First-principles data

Formula	Theory	Remark	Result
amorphous silicon-nitrogen-oxygen (52 at.% Si, 38 at.% N and 10 at.% O, 2.454 g/cc)	r²SCAN	a learned potential made the glass	DC dielectric constant 9.54
amorphous Zn/Zr-doped In₂O₃ (11 cation % Zn and 10 cation % Zr)	r²SCAN	a learned potential made the glass	DC dielectric constant 15.8
amorphous Ge47Sn14S24Te15	r²SCAN	a learned potential made the glass	DC dielectric constant 30.1
amorphous Hf-Al-La-O (cation ratio Hf:Al:La = 38:37:25)	r2SCAN with HSE06's shift	a learned potential made the glass	calculated Tauc-plot optical bandgap 5.72 eV; real part of the refractive index at 633 nm 1.950
amorphous Al-Ge-Si-B-O (cation ratio Al:Ge:Si:B = 69:14:9:8)	r2SCAN with HSE06's shift	a learned potential made the glass	calculated Tauc-plot optical bandgap 5.13 eV; real part of the refractive index at 633 nm 1.677
amorphous Al₃₇.₈Sr₅.₇O₄₄.₆N₁₁.₉	r2SCAN with HSE06's shift	a learned potential made the glass	calculated Tauc-plot optical bandgap 4.73 eV; real part of the refractive index at 633 nm 1.773
amorphous Si:H (27 at.% H, 2.068 g/cc)	r2SCAN+rVV10	a learned potential made the glass	Young's modulus of elasticity 75.5 GPa; average atomic coordination 3.99; average bond length d_avg 2.344 Å; energy of formation 0.217 eV/atom; hydrostatic stress (compression positive) 1.6 GPa
amorphous Zr67Al33 oxynitride with 49% N	r2SCAN+rVV10	a learned potential made the glass	ρ 4.910 g/cm^3; Young's modulus of elasticity 158 GPa; average cation CN 5.33; average bond length d_avg 2.082 Å; energy of formation -2.50 eV/atom
amorphous Si-B-Zr-O (cation ratio Si:B:Zr = 59:24:17)	r2SCAN with HSE06's shift	a learned potential made the glass	calculated Tauc-plot optical bandgap 6.04 eV; real part of the refractive index at 633 nm 1.591
amorphous Al72Sr17Si11 oxynitride with 22% N	r²SCAN	a learned potential made the glass	DC dielectric constant 9.94
amorphous germanium-tellurium-selenium-sulfur (16 at.% Ge, 38 at.% Te, 28 at.% Se and 18 at.% S)	r²SCAN	a learned potential made the glass	DC dielectric constant 15.4
amorphous Zn46In31Zr23 oxide	r2SCAN+rVV10	a learned potential made the glass	ρ 6.063 g/cm^3; Young's modulus of elasticity 110 GPa; average cation CN 5.14; average bond length d_avg 2.085 Å; energy of formation -2.22 eV/atom
amorphous Hf₂₇.₉Al₆.₉Y₅.₇O₂₉.₈N₂₉.₈	r²SCAN	a learned potential made the glass	DC dielectric constant 21.9
amorphous germanium-antimony-selenium (38 at.% Ge, 29 at.% Sb and 33 at.% Se)	r2SCAN with HSE06's shift	a learned potential made the glass	real part of the refractive index at 1550 nm 4.677
amorphous Al74Ti13Ta7Zr6 oxide	r2SCAN with HSE06's shift	a learned potential made the glass	calculated Tauc-plot optical bandgap 4.40 eV; real part of the refractive index at 633 nm 1.861
amorphous Si37Ge21Ag5Se37	r²SCAN	a learned potential made the glass	DC dielectric constant 15.6
amorphous (Zr₀.₅₅Ti₀.₄₅)O₂	r2SCAN+rVV10	a learned potential made the glass	ρ 4.861 g/cm^3; Young's modulus of elasticity 127 GPa; average cation CN 6.25; average bond length d_avg 2.054 Å; energy of formation -3.50 eV/atom
amorphous Zn-Al-O (cation ratio Zn:Al = 72:28)	r2SCAN+rVV10	a learned potential made the glass	ρ 4.706 g/cm^3; Young's modulus of elasticity 91.5 GPa; average cation CN 4.12; average bond length d_avg 1.920 Å; energy of formation -2.07 eV/atom
amorphous Si₁₇.₁Al₁₂.₂La₁₁.₄O₃₈.₅N₂₀.₇	r²SCAN	a learned potential made the glass	DC dielectric constant 12.6
amorphous Sb25Sn13Ge11Te51	r2SCAN+rVV10	a learned potential made the glass	ρ 5.889 g/cm^3; Young's modulus of elasticity 24.8 GPa; average atomic coordination 2.89; average bond length d_avg 2.880 Å; energy of formation -0.0211 eV/atom
amorphous Ta-doped HfO₂ (18 cation % Ta)	r²SCAN	a learned potential made the glass	DC dielectric constant 19.1
amorphous La-Ti-Ta-O (cation ratio La:Ti:Ta = 40:32:28)	r2SCAN+rVV10	a learned potential made the glass	ρ 6.157 g/cm^3; Young's modulus of elasticity 90.2 GPa; average cation CN 6.35; average bond length d_avg 2.212 Å; energy of formation -3.46 eV/atom
amorphous iron-boron-carbon (75 at.% Fe, 15 at.% B and 10 at.% C)	r²SCAN	a learned potential made the glass	ρ 7.257 g/cm^3; average atomic coordination 11.8; average bond length d_avg 2.447 Å; energy of formation 0.109 eV/atom
amorphous Hf-Al-Ta-O (cation ratio Hf:Al:Ta = 58:25:17)	r2SCAN+rVV10	a learned potential made the glass	ρ 8.055 g/cm^3; Young's modulus of elasticity 144 GPa; average cation CN 5.93; average bond length d_avg 2.034 Å; energy of formation -3.47 eV/atom
amorphous IGTO (In:Ga:Sn = 54:25:21)	r2SCAN+rVV10	a learned potential made the glass	ρ 6.485 g/cm^3; Young's modulus of elasticity 121 GPa; average cation CN 5.51; average bond length d_avg 2.086 Å; energy of formation -1.83 eV/atom
amorphous Sr-doped ZrO₂ (19 cation % Sr)	r²SCAN	a learned potential made the glass	DC dielectric constant 20.9
amorphous Si-Ge-Al-Ca-O (cation ratio Si:Ge:Al:Ca = 53:21:16:10)	r²SCAN	a learned potential made the glass	DC dielectric constant 5.50
amorphous Hf-Al-Mg-Ti-O (cation ratio Hf:Al:Mg:Ti = 39:30:18:13)	r²SCAN	a learned potential made the glass	DC dielectric constant 17.5
amorphous B₀.₇₅₄C₀.₂₄₆:H (35 at.% H, 1.921 g/cc)	r2SCAN+rVV10	a learned potential made the glass	Young's modulus of elasticity 180 GPa; average atomic coordination 5.22; average bond length d_avg 1.719 Å; energy of formation 0.132 eV/atom; hydrostatic stress (compression positive) 7.5 GPa
amorphous Ta-Si-O (cation ratio Ta:Si = 51:49)	r2SCAN+rVV10	a learned potential made the glass	ρ 4.941 g/cm^3; Young's modulus of elasticity 72.5 GPa; average cation CN 4.66; average bond length d_avg 1.801 Å; energy of formation -2.98 eV/atom
amorphous germanium-selenium (26 at.% Ge and 74 at.% Se)	r²SCAN	a learned potential made the glass	DC dielectric constant 7.96
amorphous indium-antimony-tellurium (18 at.% In, 20 at.% Sb and 62 at.% Te)	r2SCAN with HSE06's shift	a learned potential made the glass	real part of the refractive index at 1550 nm 4.340